According to AM05, Hf<sub>6</sub>N<sub>2</sub>O (space group No. 162) (under an applied pressure of 7.5 GPa) has a DOS near E<sub>F</sub> (about ±0.2 eV) of 0.653 states/eV per atom.

According to DFT (PBEsol), HfZrRu<sub>2</sub>Bi<sub>2</sub> (space group No. 115) has a DOS near E<sub>F</sub> (about ±0.2 eV) of 1.275 states/eV per atom, a Hill shear modulus of 37.77 GPa, a Young's modulus E in the Hill approximation of 103.8 GPa, an elastic stiffness coefficient c<sub>11</sub> of 185.5 GPa, an elastic stiffness coefficient c<sub>12</sub> of 126.8 GPa and an elastic stiffness coefficient c<sub>13</sub> of 102.1 GPa.

According to BLYP, VFe<sub>2</sub> (space group No. 139) (remark: doubtful) has a DOS near E<sub>F</sub> (about ±0.2 eV) of 0.692 states/eV per atom, an avg. Fermi velocity v<sub>F</sub> of 3.588 10⁵ m/s, an electron spin polarization in an energy window around E<sub>F</sub> of -0.92 % and a largest on-site spin moment of 2.086 μB.

According to TM, In3Li (space group Pm-3m) (remark: doubtful: the k-mesh, or the interpolation on it, may be too coarse) has a DOS near E<sub>F</sub> (about ±0.2 eV) of 0.408 states/eV per atom and an avg. Fermi velocity v<sub>F</sub> of 11.37 10⁵ m/s.

According to HSE06 hybrid DFT, ScPtCu<sub>2</sub> (space group No. 123) (under an applied pressure of 10 GPa) has a DOS near E<sub>F</sub> (about ±0.2 eV) of 0.475 states/eV per atom and an avg. Fermi velocity v<sub>F</sub> of 5.392 10⁵ m/s.

At the BEEF-vdW level, ZnSi (space group No. 166) shows a DOS near E<sub>F</sub> (about ±0.2 eV) of 0.389 states/eV per atom, a direction-averaged ω<sub>p</sub> of 11.24 eV, a bare in-plane plasma frequency ω<sub>p</sub>,ab of 11.78 eV, an unscreened plasma frequency along c of 10.08 eV, a ρ<sub>0λ</sub> averaged over transport directions of 5.563 10⁻¹⁶ Ω m² and an in-plane ρλ product of 5.115 10⁻¹⁶ Ω m².

At the HSE06 hybrid DFT level, Pt2GeSi (space group Cm) (on the lattice of Sn2GeSi) shows a DOS near E<sub>F</sub> (about ±0.2 eV) of 0.385 states/eV per atom.

At the DFT (PBEsol) level, LiCu<sub>3</sub> (space group No. 221) shows a DOS near E<sub>F</sub> (about ±0.2 eV) of 0.344 states/eV per atom.